Task: estimate the PBE0-D3(BJ)//ωB97X-D3(BJ) result for gaseous MnCl(CO)3 (name: tricarbonylchloromanganese).
Answer: quintet-state electronic energy relative to the singlet state 0.30 eV and singlet–triplet electronic energy gap (E_T − E_S) 0.44 eV